Computed values

Formula & Space group & System & Method & Remark & Result \\
\hline
UMgBa₂O₆ & Fm3̄m, no. 225 & +3% biaxial strain parallel to (111) & r2SCAN+SOC & - & energy relative to the unstrained cell 18.33 meV/atom; mean in-plane stress, positive in tension 6.393 GPa \\
Ga₅RuU & P4/mmm, no. 123 & strained +2.4% in shear between [110] and [001] & r2SCAN & not the ground state; doubtful: the cells may be in different spin or electronic states, so their differences needn't come from the stated change & energy relative to the unstrained cell -5.872 meV/atom \\